Calculated properties

DFT (PBEsol) gives Na2ScO6Br in R-3 (on the lattice of Na2ScO6I) a lowest zone-centre optic mode frequency (negative when imaginary) of 76.56 1/cm.

HSE06+D3(BJ) predicts that In3Ga5Se5S3 in P3m1, No. 156 (+0.75% biaxial strain parallel to (0001)) has a calculated band gap E_g of 1.46 eV.

DFT (LDA) predicts that Ga2SbTe2Se2 in Cm, No. 8 has a V/N of 27.3 Å3/atom.

PET-MAD-S 1.6 (machine-learned potential) predicts that K2SrMgP2 in P-4m2, No. 115 has a bulk modulus of 27 GPa.

r2SCAN+SOC gives V3Pd2 in I4/mmm, No. 139 a V/N of 13.9 Å3/atom.

TASK predicts that aluminum monoxycarbide (Al2CO) in P-4m2, No. 115 has a directionally averaged hole effective mass (harmonic mean) of 0.705 mₑ.

PET-MAD-S 1.6 (machine-learned potential) gives ScAgSSe in R3m, No. 160 an elastic stiffness c44 of 10.62 GPa, an isotropic Poisson ratio (VRH) of 0.355, a longitudinal wave velocity of the polycrystalline aggregate of 4.360 km/s, a transverse wave speed c_T in a polycrystalline solid of 2.068 km/s and a Θ_D (elastic) of 245.7 K.

vdW-DF-cx predicts that Pb2CdSnSe4 in R3m, No. 160 (+0.8% strain applied along the [0001] axis) has a calculated E_g^dir of 0.318 eV.

MACE-MPA-0 (machine-learned potential) predicts that Y2Ag2Te in P-6m2, No. 187 has a V/N of 26.9 Å3/atom.

HISS gives KRb2TlCl6 in R-3 a transverse wave speed c_T in a polycrystalline solid of 1.205 km/s and a Θ_D (elastic) of 126.1 K.

BLYP gives MgYIr2Ga2 in P-3m1, No. 164 (+2% biaxial strain parallel to (0001)) a N(E) within ~0.2 eV of E_F of 0.325 states/eV per atom.

DFT (PBEsol) gives Sc2HfZn6 in P6/mmm a lowest zone-centre optic mode frequency (negative when imaginary) of 94.39 1/cm.